r²SCAN molecular dynamics run on GaInAs2, primary knock-on indium atom, CuAu-ordered zinc blende, PKA bonded to 4 As, 144-atom supercell, 0 K, recoil along [-0.52 -0.3 1], 24° from the nearest bond direction, impact parameter 1.1 Å to the As atom 2.4 Å ahead, single trajectory at E_PKA = 17.2 eV finished: number of As lattice sites left unoccupied = 1, number of Ga lattice sites left unoccupied = 0.00, number of In lattice sites left unoccupied = 0.00, residual misplaced atom count (interstitial, shifted or anti-site) = 3, number of replacement atoms (excluding antisites) = 0.00, final distance of the primary recoil atom from its original lattice site = 0.6 Å
RPBE on rescaled r²SCAN geometries run on tetragonal moly disilicide (MoSi2) [I4/mmm], (001) cleavage with Zr replacing Mo atoms at the fracture plane, C11b structure, 2.44 Zr per nm² or 1 per 4 primitive cells of the plane, charge-neutral cell, cleaved between atomic planes 1.33 Å apart, Si-terminated on both sides (remark: not checked against measurements) finished: change in relaxed ideal work of fracture per Zr atom (energy at the new surface minus that in the bulk, negative if embrittling) = -1.56 eV, relative change in relaxed work of separation with respect to the pure crystal = -13.8 %, relaxed cleavage energy (sum over both faces) = 3.75 J/m2
B2GP-PLYP-D3(BJ)//ωB97X-D3(BJ) run on gas-phase dissociative electron attachment e⁻ + MgCpCl → MgCp⁻ + Cl (remark: not checked against measurements) finished: 0 K thermochemical limit for the reaction = 3.91 eV
optB86b-vdW on r²SCAN geometries run on tetragonal iridium(IV) oxide (IrO2) [P4_2/mnm], vacancy-assisted Re migration, Ir-site species + V_Ir pair, chemical-potential range cut off by elemental precipitation or spontaneous vacancies, stability against other compounds not imposed (remark: the same calculation in r2SCAN missed its lab check; a lower path may be missing; diffusion in real samples may be far faster) finished: Ea for diffusion, equilibrium cv, Ir-rich = 6.89 eV, Ea for diffusion, equilibrium cv, O-rich = 4.05 eV
RPBE on r²SCAN+rVV10 geometries run on MFM capacitor of wurtzite-structure Al0.67Sc0.33N (0001) on W(110) and under Al(111), with the electrodes shorted, 8 cation planes thick, ordered alloy with zigzag chains of the rarer cation, bcc W and fcc Al strained to fit the film, abrupt single-domain model, polarized away from the top interface (remark: the same calculation in HSE06 missed its lab check; an electrode reconstructed) finished: n-type Schottky barrier with polarisation pointing away from the interface = 0.88 eV, Φn (P pointing toward the interface) = 1.33 eV, Schottky barrier for holes ΦBp (P away from the contact) = 2.19 eV, EF − EV at the interface that the polarisation points towards = 1.74 eV
LDA run on polar orthorhombic (Pca21) HfO2 with Al on 3.12% of the cation sites and V on 3.12% of the cation sites, stress-free, one quasi-random Hf30AlVO64 cell, uniform polarization reversal through the tetragonal structure (remark: not checked against measurements; the tetragonal structure is distorted) finished: transition-state energy for polarization switching, relative to the initial polar state = 51.2 meV per formula unit, end-point energy difference of the switching path (final minus initial) at fixed dopant arrangement = 1.4 meV per formula unit, Ps = ΔP/2 along the c axis = 53.3 μC/cm²
HSE06 at r²SCAN's lattice run on rhombohedral perovskite lanthanum aluminium oxide, N–Si complex (NO–SiAl), charge 0, C1 symmetry, local vibrational mode: the only one, mainly a stretch of Si-N (remark: its lab check passed, but had no case like this) finished: harmonic wavenumber = 860 cm-1
HSE06 (relaxed in HSE06) run on an interstitial O2 molecule in amorphous In-Ga-Zn oxide (In:Ga:Zn = 4:2:3), at a site beside a void where it rests at charge 0 as a triplet O2 molecule, with O bonded to Zn at 2.32 Å, Zn at 2.37 Å, and O bonded to Zn at 2.23 Å (remark: a learned potential made the glass; not checked against measurements, and a related check on crystals missed; one site in one model; includes a lasting rearrangement of the glass) finished: Ec − ε(−/2−) = 0.27 eV
PBE0-D3(BJ)/SMD//B3LYP-D4 run on aqueous Zr(OH)F2-OZr(OH)3 + F⁻ reaction (Zr–O cleavage, ZrO2 cluster model), 3 additional explicit water molecules, 1 M etchant, pathway in which the metal first binds the incoming group (remark: this method missed its lab check; includes the metal's uptake of water; the metal may hold too few waters; forms with a further bridge, which can be much lower, were left out) finished: ΔG of the reactant complex vs. separated reactants (25 °C) = -48.6 kJ/mol, Gibbs free energy difference ΔG at 25 °C of transition state 1 (Zr-F formation accompanied by H transfer) with respect to the sum of the isolated reactants = -30.1 kJ/mol, Gibbs free energy of the first intermediate (bond intact, new non-water ligand on the metal) relative to the separated reactants at 25 °C = -90.1 kJ/mol, Gibbs free energy change from the isolated reactants to the second transition state (hydrogen transfer) at 25 °C = -52.2 kJ/mol, G_rel of intermediate 2 after coordination of a new non-water ligand to the metal and before bond cleavage (25 °C, reference: separated reactants) = -104.2 kJ/mol, Gibbs free energy of TS3 (Zr-O bond cleavage) relative to the separated reactants at 25 °C = -46.0 kJ/mol
r2SCAN run on phosphorus at the coincidence-site-lattice interface between ruthenium (0001) and titanium (0001), lowest-energy interstitial site, 1 solute atom per 1.01 nm², 16:13 surface-cell match, 13.9° rotation, Ti strains of 2.2% and 2.2% (remark: not checked against measurements; an idealized interface, with no sites tried inside the Ti; a lower structure may exist) finished: E_seg vs. substitutional solute in bulk Ru (E_seg < 0: segregation favored) = -1.50 eV
HSE06 run on an O vacancy near the interface of orthorhombic HfO2(100) on amorphous SiO2, 5.7 Å into the orthorhombic HfO2 from interface 2, at a site bonded to 3 Hf (remark: one site in one model; this method missed its lab check) finished: 0/-2 trap level above the valence band edge of amorphous SiO2 = 5.71 eV, separation between the amorphous SiO2 conduction-band edge and the 0/-2 trap level, EC − Et = 1.76 eV
r2SCAN run on amorphous In-Zn oxide (In:Zn = 5:1), O atom (bonded to 3 In; 3.78 Å from the defect) at an O vacancy (charge +2; the missing O was bonded to 4 In; nearest metals In at 2.4 Å, In at 2.4 Å, In at 2.5 Å, In at 2.6 Å and Zn at 3.7 Å) (remark: not checked against measurements; a learned potential made the glass; without the cell's charged background, about 0.2 eV higher per unit of positive charge; with the core hole its sign may differ) finished: initial-state contribution to the O 1s binding energy shift from the average over O atoms in the defect-free film = -0.24 eV, O 1s BE shift (initial state only, same atom, defective minus pristine) = 0.21 eV
HSE06-D3(BJ)//r²SCAN+rVV10 run on LaCl3(10-10), reaction La(C2H5)* + 2 Cl* → La vacancy + LaCl2(C2H5)(g) at a top La atom (originally bonded to 8 Cl), 1.96 nm² cell (remark: not checked against measurements) finished: energy required for desorption of the etch product = 4.81 eV
BEEF-vdW on rescaled rev-vdW-DF2 geometries run on subsurface interstitial S under the Si-terminated C49-TiSi2(021) surface, axes a < c < b, 1.2 S atoms/nm², most stable site 2.37 to 4.73 Å deep (remark: the same calculation in rev-vdW-DF2 missed its lab check on pure metals; the real surface would probably be partly covered by its own adatoms; metastable, as a structure with a displaced host atom lies over 1 eV lower) finished: absorption energy (S referenced to gas-phase H2S − H2, negative = exothermic) = 4.84 eV, E − E(S on surface) = 6.63 eV
r²SCAN+rVV10 run on polar orthorhombic HfO2(111) thin film (space group Pca2_1) with silver (111) top and bottom electrodes shorted together, 6 cation planes thick, fcc Ag strained to fit the film, abrupt single-domain model, polarization counted from cubic fluorite, at the interface that the polarization points away from (remark: not checked against measurements; the electrode is strained by up to 7.0%; an electrode reconstructed) finished: areal density of contacts between oxygen in the film and silver in the electrode = 4.5 per nm², minimum O(film)–Ag(electrode) interatomic distance d_min = 2.21 Å, average length of interfacial contacts between O atoms of the film and Ag atoms of the electrode = 2.28 Å, areal density of contacts between hafnium in the film and silver in the electrode = 17.8 per nm², minimum Hf(film)–Ag(electrode) interatomic distance d_min = 3.27 Å, average length of interfacial contacts between Hf atoms of the film and Ag atoms of the electrode = 3.51 Å
r2SCAN run on [1-100] symmetric tilt grain boundary with (11-22) boundary plane in hcp Ru, 0 K tensile test along the boundary normal without Poisson contraction, 44-site bicrystal, smallest width 4.7 Å, boundary separation 13 Å, cutoff energy 450 eV, strain referenced to the pristine bicrystal length, tensile positive (remark: not fully relaxed; a rearranged structure's, as it has already given way in part) finished: normal stress under 21% tensile strain = 25.0 GPa
PBEsol ΔSCF on r²SCAN+rVV10 geometries run on bare GaN (10-10) substrate, surface Ga atom (bonded to 3 N, and to O of the adsorbate; 0.1 Å above the adsorbate-free surface's top heavy atom) beside reacted RuO4 (split into O3Ru (on Ga and N) and O (on Ga)), adsorbate coverage of 1.01 per nm² (remark: its lab check passed, but had no case like this; its calibration, in a metal, may not carry over; other products may be lower; less sure, as electrons probably drifted into a level that the hole pulls down) finished: Ga 2p3/2 binding energy (referenced to the vacuum level of the adsorbate-free surface, calibrated to one measured line) = 1122.22 eV
PBEsol ΔSCF on r²SCAN+rVV10 geometries run on OH-terminated α-cristobalite SiO2(101) bearing 4.9 single Si–OH groups per square nanometer, C atom (in C4H9O2Sb; bonded to H, O and C) of the adsorbed product of the step O-Sb(OEt)2* + H → O-Sb(OEt)(OCHMe)* + H2 (earlier: Sb(OEt)3 binds at O-H and loses OEt as EtOH), adsorbate coverage of 0.61 per nm² (remark: its lab check passed, but had no case like this; the product may have lower forms; less sure, as electrons probably drifted into a level that the hole pulls down; about the mean of a spin-split line) finished: C 1s binding energy (referenced to the vacuum level of the adsorbate-free surface, calibrated to one measured line) = 291.23 eV
r²SCAN+rVV10 run on a shorted capacitor of polar (Pca21) Hf0.5Zr0.5O2 (111) between Ru(0001) electrodes, 6 cation planes thick, ordered alloy, hcp Ru strained to fit the film, abrupt single-domain model, polarization counted from cubic fluorite, with Sn in place of all the outermost cations at its top interface, polarized away from the top interface, at the interface that the polarization points toward (remark: not checked against measurements; the film became distorted at an interface) finished: areal density of contacts between hafnium in the film and ruthenium in the electrode = 13.3 per nm², minimum Hf(film)–Ru(electrode) interatomic distance d_min = 3.03 Å, average length of interfacial contacts between Hf atoms of the film and Ru atoms of the electrode = 3.33 Å
ωB97M-V/SMD//B3LYP-D4 run on aqueous SiF3-N(CH3)SiH3 + F⁻ reaction (Si–N cleavage, SiCN cluster model), 3 extra explicit H2O, [etchant] = 1 M, associative pathway (remark: this method missed its lab check; no saddle was found, so a constrained structure stands in for it) finished: TS1 electronic energy relative to the free reactants (Si-F bond forms) = -28.3 kJ/mol
DD-r²SCAN run on wurtzite AlN [P63mc], Y on Al's site next to Zr on Al's site, in its lowest form at each charge (remark: not checked against measurements) finished: defect relaxation volume for q = 0 = 21.9 Å3, strain derivative of the formation energy in charge state 0 under tensile biaxial strain in the (001) plane = -622 meV/%, dE_f/dε for uniaxial stress ∥ [100] (ε > 0 in tension, q = 0, min. over orientations) = -242 meV/%, dE_f/dε for uniaxial stress ∥ [100] (ε > 0 in tension, q = 0, max. over orientations) = -211 meV/%
rev-vdW-DF2 run on the reaction SiH3CH3* → SiH2CH3* + H* on Si-terminated IrSi(011) (axes b < a < c) precovered with 7.6 Si per nm², 1.57 nm² cell (remark: this method missed its lab check on clean surfaces' barriers) finished: reaction barrier measured from the adsorbed reactant = 0.23 eV, ETS − E(separately adsorbed products) = 1.12 eV, TS energy vs. gas-phase reactant = -0.17 eV
HISS run on O vacancy near the interface of an amorphous Al2O3 layer on a WSe2 monolayer, 2.5 Å from interface 2 in a-Al2O3, coordinated by 3 Al (remark: one site in one model; a metastable level in HSE06; not converged with the cell's size; a lower structure may be missing; the same calculation in HSE06 missed its lab check) finished: E(+2/+1) − Ev, 1L-WSe2 = 1.09 eV
r²SCAN+rVV10//rev-vdW-DF2 run on reaction Co(Me-amd)2* + H* → Co(Me-amd)* + HMe-amd* on Co/Si-terminated CoSi2(110), HMe-amd: N,N'-dimethylacetamidine, Me-amd: N,N'-dimethylacetamidinate (remark: the same calculation in rev-vdW-DF2 missed its lab check; the saddle is only one stage's, and another may be higher; DFT didn't follow the whole path) finished: activation energy relative to the separately adsorbed reactants = 1.28 eV